First-principles data

rhombohedral Pt-Ni-Cu-Al compound Pt2NiCuAl2 (space group No. 160), neutral H interstitial, 24-atom supercell, elemental reference states by HSE06 (remark: doubtful: it includes the strain energy of another functional's geometry) → formation energy 0.09 eV
Mg5RhAg (space group P4/mmm), neutral Ag interstitial, 28-atom cell, from the pure elements by optB88-vdW (remark: doubtful: it includes the strain energy of another functional's geometry) → formation energy -0.58 eV
tetragonal ordered SrMgSi0.5Ge0.5 (space group No. 99), neutral Mg on the Ge site, 24-atom supercell, elemental reference states by r2SCAN+SOC → formation energy 2.89 eV
Ge2SSe (space group Cm), neutral S vacancy (site 3 of 4), 48-atom cell, from the pure elements by HSE06 (remark: doubtful: it includes the strain energy of another functional's geometry) → formation energy 2.22 eV
Zr2RhPt3Si4 (space group P-4m2), neutral Si vacancy (site 3 of 3), 40-atom cell, from the pure elements by HSE06 (remark: doubtful: it includes the strain energy of another functional's geometry) → formation energy 4.00 eV
hexagonal tungstia (space group No. 193), neutral O vacancy (next to 1 W), 24-atom supercell, O-rich conditions by HSE06 (remark: doubtful: it includes the strain energy of another functional's geometry) → formation energy 4.88 eV
orthorhombic Sr-Ga-Bi compound SrGaBi (space group No. 62), neutral Ga on the Bi site, 24-atom supercell, elemental reference states by HSE06 (remark: doubtful: it includes the strain energy of another functional's geometry) → formation energy 1.34 eV
cubic calcium nickel silicide (Ca3Ni4Si4) (space group No. 217), neutral Si on the Ni site, 33-atom supercell, elemental reference states by PBEsol → formation energy 1.01 eV
HfPt8 (space group I4/mmm), neutral O interstitial, 27-atom cell, Pt-rich by HSE06 (remark: doubtful: it includes the strain energy of another functional's geometry) → formation energy 2.14 eV
trigonal titanium tantalum boride (Ti2TaB6) (space group No. 162), neutral Ti vacancy, 54-atom supercell, elemental reference states by PET-OMat-S (machine-learned potential) → formation energy 4.09 eV
MgZn5SSe5 (space group Pm), neutral Se vacancy (site 2 of 5), 24-atom cell, from the pure elements by mBEEF (remark: doubtful: it includes the strain energy of another functional's geometry) → formation energy 3.81 eV
ZrTeS4, neutral Te-on-Zr antisite in a sheet, 36-atom cell, from the pure elements by SevenNet-l3i5 (machine-learned potential) → formation energy 4.71 eV
body-centered tetragonal niobium(IV) oxide (space group No. 88), neutral Nb vacancy (site 2 of 2), 48-atom supercell, Nb-rich conditions by PET-MAD-S 1.6 (machine-learned potential) → formation energy 2.82 eV
Cd8SSeTe6 (space group R3m), neutral Te vacancy (site 3 of 6), 48-atom cell, from the pure elements by HSE06 → formation energy 2.88 eV
Ta3W2 (space group I4/mmm), neutral H interstitial, 25-atom cell, W-rich by PBEsol → formation energy -0.41 eV
Zn3STe2 (space group P63mc), neutral S vacancy, 36-atom cell, from the pure elements by HSE06 → formation energy 3.24 eV